Calculated properties

formula  space group  theory  net spin moment [μ_B/atom]
MgTa₃N₄  P3̄m1  r2SCAN  0.0